| compound | space group | case | functional | result |
|---|---|---|---|---|
| Ti4CuAu3 | P4mm | - | r²SCAN | volume 16.2 Å³/atom |
| CsAlO(TeO3) | Cmc21 | - | an optimally tuned hybrid (PBE-based, with a spin-orbit correction) | min. direct gap minus Eg (optimally tuned hybrid DFT) 0.00 eV |
| monoclinic AsIr₂P₃ | No. 4 | (100) surface plane | r²SCAN+rVV10 | VBM depth below vacuum 5.44 eV |
| trigonal Bi₂C₃Hf₂Zr₂ | No. 164 | - | r²SCAN | enthalpy of formation -0.86 eV/atom |
| monoclinic Cd₄ClHS₄ | No. 11 | - | HSE | computed band-gap energy 2.59 eV |
| cubic KTaO₃ (potassium metatantalate) | No. 221 | - | r²SCAN for the defects, against the other code's G0W0 band edges | Fermi-level limit for hole doping measured upward from the one-shot GW valence band top 1.13 eV; depth of the n-type pinning level below the G₀W₀ quasiparticle CBM -1.14 eV |
| tetragonal SeSiTa | No. 129 | - | r²SCAN+rVV10 | volume 18.4 Å³/atom |
| trigonal CaLi₂S₂ | No. 164 | - | r²SCAN+rVV10 | volume 18.3 Å³/atom |